{"compound": "magnesium indium selenide", "space_group": "I4̄2m", "method": "HSE06", "calculated minimum direct band gap [eV]": 1.99, "calculated E_g^SOC [eV]": 1.85, "calculated E_g^dir (with SOC) [eV]": 1.85}
{"compound": "Sc₃Zr₃CuTe₂", "space_group": "P6̄2m", "method": "r²SCAN", "electronic density of states at the Fermi level N(E_F) [per eV per atom]": 0.62}
{"compound": "Ti₃Ni₂Pd₂As₄", "space_group": "Pm", "method": "r²SCAN", "Ti 3d electron count per atom (filled states)": 2.9, "occupied Ti 3d band center relative to the Fermi level [eV]": -2.33, "Ni 3d electron count per atom (filled states)": 8.9, "occupied Ni 3d band center relative to the Fermi level [eV]": -2.45, "Pd 4d electron count per atom (filled states)": 9.2, "occupied Pd 4d band center relative to the Fermi level [eV]": -3.82}
{"compound": "BGGSe", "space_group": "P1", "method": "r2SCAN+rVV10", "B_0 [GPa]": 34}
{"compound": "MoZn₃", "space_group": "Cmmm", "method": "r²SCAN", "principal EFG component V_zz at the Mo site [×10²¹ V/m²]": -3.18, "η_Q(Mo)": 0.25, "modulus of the molybdenum nuclear quadrupole coupling e²Qq/h [MHz]": 1.69, "highest Mo NQR frequency [MHz]": 0.501}
{"compound": "Pd₃AuAs₈", "space_group": "R3̄", "method": "r²SCAN", "elastic tensor component C15 [GPa]": 1.3}
{"compound": "RbFe₂Se₃", "space_group": "Cmcm", "method": "r2SCAN+rVV10", "elastic tensor component C11 [GPa]": 34.5, "elastic tensor component C12 [GPa]": 15.7, "elastic tensor component C13 [GPa]": 16.2, "elastic tensor component C22 [GPa]": 28.8, "elastic tensor component C23 [GPa]": 9.7, "elastic tensor component C33 [GPa]": 66.6}
{"compound": "CrSbF₁₀", "space_group": "P2₁/c", "method": "r2SCAN+U+rVV10", "opposite-spin valence band edge below the VBM [eV]": 0.55, "spin splitting between the conduction band edges [eV]": 0.89}